DFT results

| Crystal | Symmetry | System | Functional | Result | expt. |
|---|---|---|---|---|---|
| LiGaSi2N4 | I-42m | (110) surface | r²SCAN | surface energy 2.02 J/m² | - |
| AgPdBa2 (1 1 0) | No. 225 | - | r²SCAN | work function 2.10 eV | - |
| FeBe3Al2 | R-3m | - | r²SCAN | density 3.67 g/cm³; energy above competing phases -14 meV/atom; cohesive energy 4.07 eV/atom; states at Fermi level 0.27 per eV per atom | - |
| GaP containing 1×10¹³ Mg atoms/cm³ and strained by +0.39% | - | - | VASP (r2SCAN) | binding energy 46.7 meV; rms radius 2.43 nm | - |
| HfCu2Si2 | Immm | - | r²SCAN | density 8.55 g/cm³; cohesive energy 4.97 eV/atom; states at Fermi level 0.236 per eV per atom | - |
| Co3Ni2RuP3 | Amm2 | - | LDA | volume 10.6 Å³ per atom | - |
| HfGeSe | No. 129 | - | r²SCAN | density 9.70 g/cm³; cohesive energy 5.30 eV/atom; states at Fermi level 0.113 per eV per atom | density 9.8 g/cm³ (tetragonal, X-ray density from lattice parameters) |
| InCaN | No. 129 | - | r2SCAN+rVV10 | net magnetic moment 0.00 μB per atom | - |
| Cu3Mg2Ba (1 1 0) | No. 65 | - | PET-MAD (on structures that it relaxed, not DFT) | barrier to splitting gaseous NH3 by a learned potential, which relaxed the structures 0.34 eV; barrier to splitting adsorbed NH3 by a learned potential, which relaxed the structures 1.41 eV | - |
| NaYTa2N4 | P2/m | (001) surface | GGA-PBE | work function 3.17 eV | - |
| Al2Pd4CsTe2 (0 0 1) | No. 139 | - | r2SCAN+rVV10 | surface energy 0.39 J/m² | - |
| Ir3Os/Ir(111) at +2% strain, 200 °C | - | - | VASP (RPBE) | d-band centre -2.03 eV; lowest exchange energy with the second layer -0.36 eV; CO adsorption energy -1.76 eV; M-CO stretch of atop CO 482 cm⁻¹; C-O stretch of atop CO 2025 cm⁻¹ | - |
| NpLiO4 | No. 65 | - | HSE | theoretical least direct gap 2.67 eV | - |
| Ni4ThAc2 | No. 191 | - | r²SCAN | formation energy -0.27 eV per atom | - |
| F–Si–NH–Si–Cl dimers at +1% strain | - | - | VASP (PBE, initial state) | Si 2p shift of the right atom 0.77 eV | - |
| Y2TeS2 | No. 15 | - | r2SCAN+rVV10 | net magnetic moment 0.00 μB per atom | - |